Computed values

| Crystal | Space group | Method | Result |
|---|---|---|---|
| hexagonal AuLaSi | P-6m2 | r2SCAN | first-neighbor distance r(Au–Si) 2.51 Å; first-neighbor distance r(La–Si) 3.31 Å |
| tetragonal Sn3Au4Sr2Sb | P-4m2 | r2SCAN | first-neighbor distance r(Au–Sn) 2.67 Å; first-neighbor distance r(Au–Sb) 2.83 Å; first-neighbor distance r(Sr–Au) 3.57 Å |
| triclinic C34H32N2S2 | P-1 | r2SCAN+rVV10 | first-neighbor distance r(C–H) 1.08 Å; shortest C–C bond length 1.22 Å; first-neighbor distance r(C–N) 1.43 Å; first-neighbor distance r(C–S) 1.74 Å |
| tetragonal NdPS4 | I4_1/acd | r2SCAN | first-neighbor distance r(P–S) 2.04 Å; first-neighbor distance r(Nd–S) 2.91 Å |
| monoclinic MoKSbO5 | P2_1/c | r2SCAN | first-neighbor distance r(Mo–O) 1.73 Å; first-neighbor distance r(Sb–O) 1.97 Å; first-neighbor distance r(K–O) 2.69 Å |
| tetragonal Ir5ZrSc4 | P4/mmm | r2SCAN | first-neighbor distance r(Sc–Ir) 2.77 Å; first-neighbor distance r(Zr–Ir) 2.83 Å |
| orthorhombic Zn5CoHf6 | Immm | r2SCAN | first-neighbor distance r(Hf–Co) 2.78 Å; first-neighbor distance r(Hf–Zn) 2.81 Å |
| triclinic C16H10N4O2 | P-1 | r2SCAN+rVV10 | first-neighbor distance r(C–H) 1.08 Å; first-neighbor distance r(C–O) 1.21 Å; first-neighbor distance r(C–N) 1.31 Å; shortest C–C bond length 1.38 Å |